Computed values

[r²SCAN] TmRh3C (Pm-3m): volume = 14.0 Å³ per atom
[r²SCAN] Zr2WSi2 (P4/mbm), (211) surface: surface energy = 2.21 J/m²
[r²SCAN] AgBSe2 (I-42d): volume = 19.1 Å³ per atom
[r²SCAN+rVV10] HfTi3N (Pmn21): shear modulus = 65 GPa, Young's modulus = 170 GPa